DFT results

Crystal & Case & Method & Remark & Mean ICOHP of the intact back bonds to Mo before the modification (surface Mo bonded to 3 N of the added atoms) [eV] & Mean ICOHP of the intact back bonds to Mo after the modification (surface Mo bonded to 3 N of the added atoms) [eV] \\
\hline
bare Mo(211) following nitrogen adsorption, 12.4 × 10¹⁴ cm⁻² N added & 0.97 nm² supercell & r2SCAN+rVV10 & a rebuilt layer, which a real surface needn't reach; from a provisional projection; r2SCAN+rVV10's magnetism here may be an artefact & -2.36 & -1.15 \\